Calculated properties

pristine Cu(111), Cl atom (in BCl2; bonded to B, and to Cu of the surface) of the adsorbed product of the step BCl3 → BCl2* + Cl*, adsorbed at an areal density of 1.14/nm² by r2SCAN+rVV10 (remark: the product may have lower forms) → bond length Cl-B 1.80 Å, bond length Cl-Cu (to the surface) 2.70 Å, height above the adsorbate-free surface's top heavy atom 2.8 Å
bare (10-10) facet of hexagonal wurtzite ZnO, Cl atom (in BCl2; bonded to B) of reacted BCl3 (split into BCl2 (on O and Zn) and Cl (on Zn)), adsorbed at an areal density of 0.75/nm² by r2SCAN+rVV10 (remark: other products may be lower) → bond length Cl-B 1.75 Å, height above the adsorbate-free surface's top heavy atom 2.5 Å